First-principles data

Compound & Functional & Result \\
\hline
F–Si(μ-O)Si–CH$_3$ surface dimer (strain ε = +1%) & r2SCAN ΔSCF with a full core hole & ΔE$_B$(O 1s) -0.82 eV; Si 2p core-level shift of the left atom 1.77 eV; right-atom Si 2p BE shift 1.04 eV \\
strained H$_3$C-Si(O)(O)-O-Si(O)-OH dimer (ε = +0.5%) & VASP (PBE, initial state) & ΔE$_B$(O 1s) -0.28 eV; right-atom Si 2p BE shift 0.76 eV \\